Simulation summary

formula; space group; case; method; remark; result
barium copper oxide Ba3Cu2O5; -; (010) slab, approximately 8 Å thick, indexed in the ordered unit cell, with Pb on the outermost Ba sites; HSE06 hybrid DFT; -; net magnetic moment 0.10 μB per atom
ordered HfSe1.5Te0.5; P3m1, no. 156; neutral Hf monovacancy (V_Hf) (site 3 of 4), 36-atom supercell, referenced to the pure elements; HSE06+D3(BJ); doubtful: it includes the strain energy of another functional's geometry; formation energy 5.34 eV
nickel niobium oxide NiNbO4; I4_1md, no. 109; (100) surface, film thickness 9.8 Å; DFT (PBEsol); -; work function 6.73 eV
Y2ScWHf3N8; C2/m; -; r2SCAN meta-GGA; -; volume 12.7 Å³ per atom
Ga3PAs2(110) slab; C222_1, no. 20; film thickness 15.9 Å; r2SCAN meta-GGA; -; electron affinity 4.00 eV
ordered Ga0.875Al0.125P0.875As0.125; Cm, no. 8; P-site Sb (Sb_P) (site 1 of 7), site fraction 1/14; HSE06 hybrid DFT; -; substitution energy 1.12 eV
intermetallic Ti4Mn3Fe; P4/mmm, no. 123; Ti-site vanadium (next to 8 Mn), site fraction 1/16; SevenNet-0 (machine-learned potential); -; substitution energy 0.11 eV
GaAl3N3P; Amm2, no. 38; neutral Al-on-Ga antisite defect (Al_Ga), 64-atom supercell, referenced to the pure elements; DFT (PBEsol); -; formation energy -1.03 eV
ZrGeO4; P21/c; -; r2SCAN+rVV10; -; mean electron effective mass 0.79 electron masses
ordered LaTe0.5Se0.25S0.25; P2/m, no. 10; Se-site Cl (Cl_Se), site fraction 1/4; optB88-vdW; doubtful: the average over energy may be far from the value at the Fermi level itself, and can even change the other way; density of states within about 0.4 eV of the Fermi level 0.479 states/eV per atom
intermetallic CaSn2Bi2; R-3m, no. 166; -; DFT (PBEsol); -; formation energy -0.30 eV per atom
Cr4SbSe8; R-3m, no. 166; neutral interstitial H atom (H_i), 26-atom supercell, referenced to the pure elements; r2SCAN meta-GGA; -; formation energy -0.19 eV
intermetallic Ca3Ni2Ga3(010) slab; C2/m, no. 12; film thickness 8.2 Å; DFT (PBEsol); -; density of states within about 0.2 eV of the Fermi level 0.520 states/eV per atom
CoPdGe4; R-3m; neutral Pd-on-Co antisite, 24-atom cell, from the pure elements; DFT (PBEsol); doubtful: it relaxed to a cell whose proportions differ from the given one's by over 8%; formation energy 0.11 eV
intermetallic Sr3Mg3Ga8; C2/m, no. 12; neutral Mg-on-Sr antisite defect (Mg_Sr) (site 1 of 2), 28-atom simulation cell; DFT-LDA; -; density of states within about 0.4 eV of the Fermi level 0.331 states/eV per atom
LaYSbTe; R3m, no. 160; Sb-site Bi (Bi_Sb), site fraction 1/7; MACE-MPA-0 (machine-learned potential); -; substitution energy 0.57 eV
Nb2CN; P6_3/mmc, no. 194; -; DFT (PBEsol); -; density of states within about 0.4 eV of the Fermi level 0.389 states/eV per atom
ordered Sr2Au3Al0.5Ga0.5; Fmm2, no. 42; -; DFT (PBEsol); -; "density of states within about 0.4 eV of the Fermi level 0.525 states/eV per atom; highest zone-centre vibration of the computed cell 299.2 cm⁻¹"
ordered SnS1.5Se0.5; C2/m, no. 12; isolated sheet, 1-layer slab; r2SCAN meta-GGA; -; ionization potential 6.58 eV
intermetallic VAu(010) slab; P2_1/m, no. 11; film thickness 4.1 Å; r2SCAN meta-GGA; -; density of states within about 0.2 eV of the Fermi level 0.499 states/eV per atom
CsMnBiCl6; P312; (11-20) surface, 3.4 Å film; HSE06 hybrid DFT; -; "mean distance to the nearest neighbour 2.547 Å; distance between the film's outermost nuclei 3.346 Å; shortest distance between two atoms 2.288 Å"
intermetallic Sr3Ca4; I4/mmm, no. 139; neutral Ca monovacancy (V_Ca) (next to 8 Ca and 6 Sr), 35-atom simulation cell; HISS; -; density of states within about 0.4 eV of the Fermi level 1.017 states/eV per atom
lanthanum palladium telluride La2Pd2Te; P4/mbm, no. 127; (100) surface, film thickness 11.7 Å; r2SCAN meta-GGA; -; work function 2.56 eV
indium(III) phosphate(100) slab; I-4, no. 82; film thickness 5.2 Å; DFT-LDA; -; ionization potential 8.38 eV
Te3Se4; C2/m; neutral Te vacancy (site 2 of 2), 35-atom cell; HSE06+D3(BJ); doubtful: the k-points may have missed a band edge, or a crossing of bands; calculated gap between filled and empty levels 0.177 eV
Pt6Ni2Al; -; (001) film, about 8 Å thick (on the ordered crystal's own axes), with Pd for the outermost Pt; DFT-LDA; -; net magnetic moment 0.00 μB per atom
intermetallic ZrAgAl; P31m, no. 157; neutral Ag interstitial (Ag_i), 27-atom simulation cell; MS-B86bl; -; density of states within about 0.4 eV of the Fermi level 0.561 states/eV per atom
potassium ytterbium sulfide KYbS2; -; (11-20) slab, slab thickness of about 8 Å; DFT (PBEsol); 4f levels left out; ionization potential 4.58 eV
intermetallic TiPt12Sn3; P4/mmm, no. 123; Sn-site Ga (Ga_Sn) (site 1 of 2), site fraction 1/6; r2SCAN+SOC; doubtful: it includes the strain energy of another functional's geometry; substitution energy -0.45 eV
gold cobalt oxide AuCoO2; R-3m, no. 166; (11-20) surface, film thickness 10.0 Å; MACE-MPA-0 (machine-learned potential); -; surface energy 0.77 J/m²
intermetallic Sr2Pt3Zn6; -; (10-10) slab, approximately 13 Å thick, indexed in the ordered unit cell, with Ag on the outermost Pt sites; DFT (PBEsol); -; calculated band gap 0.00 eV
intermetallic Zr5AlPb2(101) slab; I4/mcm, no. 140; film thickness 12.3 Å; HSE06 hybrid DFT; -; calculated band gap 0.00 eV